First-principles data

full matrix elements in PBEsol, on HSE06's bands predicts that WMoS₄ in Pmma (carriers: holes) has a hole mobility μ_h (full matrix elements) of 11 cm² V⁻¹ s⁻¹.
full matrix elements in PBEsol, on HSE06's bands gives AgAl₃Sb₂Te₂ in P4̄m2 (carriers: holes) a hole mobility μ_h (full matrix elements) of 410 cm² V⁻¹ s⁻¹.
full matrix elements in PBEsol, on HSE06's bands predicts that TiAuAl in F-43m (carriers: holes) has a hole mobility μ_h (full matrix elements) of 15 cm² V⁻¹ s⁻¹.
full matrix elements in PBEsol, on HSE06's bands predicts that WMoSe₄ in P6̄m2 (carriers: holes) has a hole mobility μ_h (full matrix elements) of 380 cm² V⁻¹ s⁻¹.
full matrix elements in PBEsol, on HSE06's bands gives sphalerite ZnTe (carriers: holes) a hole mobility μ_h (full matrix elements) of 170 cm² V⁻¹ s⁻¹.
full matrix elements in PBEsol, on HSE06's bands gives InGeS in P3̄m1 (carriers: holes) a hole mobility μ_h (full matrix elements) of 260 cm² V⁻¹ s⁻¹.
full matrix elements in PBEsol, on HSE06's bands predicts that TlLaSe₂ in R3̄m (carriers: holes) has a hole mobility μ_h (full matrix elements) of 95 cm² V⁻¹ s⁻¹.
full matrix elements in PBEsol, on HSE06's bands gives ZrPtGe in F-43m (carriers: holes) a hole mobility μ_h (full matrix elements) of 190 cm² V⁻¹ s⁻¹.
full matrix elements in PBEsol, on HSE06's bands predicts that AlVO₄ in Cmcm (carriers: holes) has a hole mobility μ_h (full matrix elements) of 25 cm² V⁻¹ s⁻¹.
full matrix elements in PBEsol, on HSE06's bands predicts that AgAlSi₂AsP₃ in P1 (carriers: holes) has a hole mobility μ_h (full matrix elements) of 57 cm² V⁻¹ s⁻¹.
full matrix elements in PBEsol, on HSE06's bands predicts that α-GaN (carriers: holes) has a hole mobility μ_h (full matrix elements) of 61 cm² V⁻¹ s⁻¹.
full matrix elements in PBEsol, on HSE06's bands predicts that TlNdSe₂ in R3̄m (carriers: holes) has a hole mobility μ_h (full matrix elements) of 130 cm² V⁻¹ s⁻¹.
full matrix elements in PBEsol, on HSE06's bands gives zinc-blende AlP in F-43m (carriers: holes) a hole mobility μ_h (full matrix elements) of 100 cm² V⁻¹ s⁻¹.
full matrix elements in PBEsol, on HSE06's bands gives Au₂GaAlO₄ in P3̄m1 (carriers: holes) a hole mobility μ_h (full matrix elements) of 120 cm² V⁻¹ s⁻¹.
full matrix elements in PBEsol, on HSE06's bands predicts that chalcopyrite BeSiN2 in I-42d (carriers: holes) has a hole mobility μ_h (full matrix elements) of 76 cm² V⁻¹ s⁻¹.
full matrix elements in PBEsol, on HSE06's bands gives chalcopyrite CuAlTe₂ (carriers: holes) a hole mobility μ_h (full matrix elements) of 300 cm² V⁻¹ s⁻¹.
full matrix elements in PBEsol, on HSE06's bands gives cubic BAs in F4̄3m (carriers: holes) a hole mobility μ_h (full matrix elements) of 2400 cm² V⁻¹ s⁻¹.
full matrix elements in PBEsol, on HSE06's bands gives BN in P42/mnm (carriers: holes) a hole mobility μ_h (full matrix elements) of 510 cm² V⁻¹ s⁻¹.
full matrix elements in PBEsol, on HSE06's bands gives Mg3CdTe4 in P-43m a hole mobility μ_h (full matrix elements) of 41 cm² V⁻¹ s⁻¹.
full matrix elements in PBEsol, on HSE06's bands predicts that HfI₂ in P6₃/mmc (carriers: holes) has a hole mobility μ_h (full matrix elements) of 5300 cm² V⁻¹ s⁻¹.
full matrix elements in PBEsol, on HSE06's bands gives zinc-blende BeSe in F-43m (carriers: holes) a hole mobility μ_h (full matrix elements) of 260 cm² V⁻¹ s⁻¹.
full matrix elements in PBEsol, on HSE06's bands gives CaSnTe₂ in P4/nmm (carriers: holes) a hole mobility μ_h (full matrix elements) of 530 cm² V⁻¹ s⁻¹.
full matrix elements in PBEsol, on HSE06's bands gives wurtzite BeTe in P63mc a hole mobility μ_h (full matrix elements) of 760 cm² V⁻¹ s⁻¹.
full matrix elements in PBEsol, on HSE06's bands gives zinc-blende GaP in F-43m a hole mobility μ_h (full matrix elements) of 260 cm² V⁻¹ s⁻¹.
full matrix elements in PBEsol, on HSE06's bands predicts that Bi2OSe2 in P4/nmm (carriers: holes) has a hole mobility μ_h (full matrix elements) of 140 cm² V⁻¹ s⁻¹.
full matrix elements in PBEsol, on HSE06's bands gives InAl₃Sb₄ in P4̄3m a hole mobility μ_h (full matrix elements) of 420 cm² V⁻¹ s⁻¹.
full matrix elements in PBEsol, on HSE06's bands gives AgMgBeAlTe₄ in I4̄ (carriers: holes) a hole mobility μ_h (full matrix elements) of 110 cm² V⁻¹ s⁻¹.
full matrix elements in PBEsol, on HSE06's bands predicts that MgBe3Se4 in P-4m2 (carriers: holes) has a hole mobility μ_h (full matrix elements) of 67 cm² V⁻¹ s⁻¹.
full matrix elements in PBEsol, on HSE06's bands gives InTe in P63/mmc (carriers: holes) a hole mobility μ_h (full matrix elements) of 190 cm² V⁻¹ s⁻¹.
full matrix elements in PBEsol, on HSE06's bands predicts that Li₄In₃AlSi₄ in P4̄3m (carriers: holes) has a hole mobility μ_h (full matrix elements) of 430 cm² V⁻¹ s⁻¹.
full matrix elements in PBEsol, on HSE06's bands predicts that SiP in P63/mmc (carriers: holes) has a hole mobility μ_h (full matrix elements) of 98 cm² V⁻¹ s⁻¹.